1. C7H8Te (P2_1): PBEsol+D3(BJ) hole effective mass mh* harmonically averaged over directions 2.305 m0
2. AlO (P4_12_12): PBEsol hole effective mass mh* harmonically averaged over directions 1.869 m0, Hill shear modulus 37.59 GPa, VRH-averaged elastic modulus E 100.1 GPa, C11 112.8 GPa, C12 85.38 GPa